gas-phase dissociation SnMe⁺ → Sn + CH3⁺ / ωB97M-V//ωB97X-D3(BJ) (remark: not checked against measurements; an atom's spin-orbit lowering may be too small) / fragmentation energy at 0 K 5.27 eV
symmetric TiN(001)/a-HfO₂/TiN(001) capacitor structure, interface (1) / GGA-PBEsol (remark: one small model of the interface; the same calculation in HSE06 failed its lab check) / metal/oxide electron barrier height 0.93 eV